Calculated properties

Formula  Case  Functional  Remark  Result
H₂O* → OH* + H* on EtCp-precovered Ru(0001) (1.9 EtCp/nm²)  1.59 nm² cell  harmonic transition-state theory on r2SCAN+rVV10//rev-vdW-DF2  the same calculation in rev-vdW-DF2 missed its lab check on clean surfaces' barriers  log10 of the rate constant of the forward reaction in s⁻¹ at 200 °C 7.7; log10 of the rate constant of the forward reaction in s⁻¹ at 300 °C 8.5; log10 of the rate constant of the forward reaction in s⁻¹ at 400 °C 9.1; log10 of the reverse reaction rate per site in s⁻¹ at unit coverages and 300 °C 2.8
reaction MoCp2* + H* → Mo(Cp)* + CpH* on Mo(321)  -  harmonic transition-state theory on rev-vdW-DF2  this method missed its lab check on barriers; the saddle is only one stage's, and another may be higher; the barrier may be far too high, as the path may not begin at the reactant's lowest pose; DFT didn't follow the whole path; the saddle is mainly another motion than the bond's breaking  log10 of the forward rate constant in s⁻¹ at 200 °C, per site at unit coverages -2.4; log10 of the forward rate constant in s⁻¹ at 300 °C, per site at unit coverages 0.2; log10 of the forward rate constant in s⁻¹ at 400 °C, per site at unit coverages 2.1; log10 of the reverse reaction rate per site in s⁻¹ at unit coverages and 300 °C 5.9